DFT results

Calculations on VNb3 (space group Cmcm) with hybrid DFT (HSE06) (remark: doubtful: it includes the strain energy of another functional's geometry) yield an E_form of 0.1 eV/atom.

Calculations on CdMgCa2Sr2As2Sb2 (space group Cm) with LAK yield an E_form of -1.0 eV/atom.

Calculations on Sc3YS4 (space group Pm-3m) with hybrid DFT (HSE06) (remark: doubtful: it includes the strain energy of another functional's geometry) yield an E_form of -2.0 eV/atom.

With MACE-MPA-0 (machine-learned potential), we obtain for Ti3W6Al2Ta (space group Imm2) an E_form of -0.1 eV/atom.